First-principles data

Compound	Space group	Method	Remark	Result
RbSrH2F	P4/mmm, tetragonal	DFT-PBEsol	-	lowest optical phonon frequency at Γ (imaginary shown as negative) -42.69 cm-1; orientationally averaged electronic relative permittivity εr,∞ 2.794; directionally averaged long-wavelength refractive index 1.672; linear birefringence (e-ray index minus o-ray index) -0.044
ScNb2Mn3	P4/mmm	MS-PBEl	doubtful: it relaxed to a cell whose proportions differ from the given one's by over 8%	heat of formation 0.02 eV/atom